First-principles data

* gaseous Rh(acac)2⁻, singlet, anion of: bis(acetylacetonato)rhodium: ωB97X-D3(BJ) central atom–ligand distance d(Rh–O) 2.034 angstrom, smallest O–Rh–O bond angle 87 deg, largest ∠O–Rh–O 180 deg
* gaseous RhO2, name: rhodium dioxide: ωB97X-D3(BJ) central atom–ligand distance d(Rh–O) 1.659 angstrom, angle O-Rh-O 153 deg
* gaseous Rh(OMe), name: methoxorhodium: ωB97X-D3(BJ) Rh–O distance 1.895 angstrom
* gas-phase silylation Rh(hfac)(CO)2 + Si2H6 → Rh(SiH3)(CO)2 + SiH3OC(CF3)(CHC(CF3)(O)), hfac: hexafluoroacetylacetonate: ωB97X-D3(BJ) Rh–O bond distance (reacting bond, first reactant) 2.05 angstrom, Rh–O Mayer bond order in the first reactant (reacting bond) 0.74, Rh partial charge in the first reactant (Hirshfeld scheme) 0.25 e, d(Si–Si) of the reacting bond in the second reactant 2.33 angstrom, Mayer bond order (MBO) of the second reactant's reacting Si–Si bond 0.95, Hirshfeld partial charge on Si at the reaction site of the second reactant 0.2 e
* transition state of the gas-phase silylation Rh(C2H4)2(acac) + Si2H6 → Rh(C2H4)2(SiH3) + SiH3OC(CH3)(CHC(CH3)(O)), singlet path, step 2 of 2; acac: acetylacetonate: ωB97X-D3(BJ) Rh–O distance (bond broken in the reaction) 2.21 angstrom, Mayer bond order for the rhodium–oxygen bond that undergoes cleavage in the reaction 0.40, length of the Si-Si bond cleaved in the reaction 3.03 angstrom, Si–Si Mayer bond order (breaking bond) 0.10, rhodium–silicon distance for the bond that the reaction forms 2.27 angstrom, Mayer bond index of the Rh-Si bond that the reaction creates 0.96
* product complex of the gas-phase protolysis Rh(acac)(cod) + HCl → Rh(cod)Cl + Hacac, singlet; Hacac: acetylacetone (enol), acac: acetylacetonate, cod: 1,5-cyclooctadiene: ωB97X-D3(BJ) Rh–O distance (bond broken in the reaction) 2.14 angstrom, Mayer bond order for the rhodium–oxygen bond that undergoes cleavage in the reaction 0.17, H–Cl distance (bond broken in the reaction) 4.18 angstrom, Mayer bond order for the hydrogen–chlorine bond that undergoes cleavage in the reaction 0.00, rhodium–chlorine distance for the bond that the reaction forms 2.34 angstrom, Mayer bond index of the Rh-Cl bond that the reaction creates 0.75
* gas-phase protolysis Rh(C2H4)2Cp + CH3OH → Rh(C2H4)2(CH3O) + CpH: ωB97X-D3(BJ) distance between the newly bonded Rh and O atoms in the first product 1.95 angstrom, Mayer bond order of the first product's new rhodium–oxygen bond 0.64, charge on Rh in the first product from Hirshfeld population analysis 0.36 e, H-C distance (new bond, second product) 1.11 angstrom, Mayer bond order (MBO) of the newly formed H–C bond in the second product 0.92
* gas-phase reaction RhCl(CO)₂ + CH₃OH → Rh(CH₃O)(CO)₂ + HCl: ωB97X-D3(BJ) distance between the newly bonded Rh and O atoms in the first product 1.88 angstrom, Mayer bond order of the first product's new rhodium–oxygen bond 0.69, charge on Rh in the first product from Hirshfeld population analysis 0.31 e, H-Cl distance (new bond, second product) 1.28 angstrom, Mayer bond order (MBO) of the newly formed H–Cl bond in the second product 0.99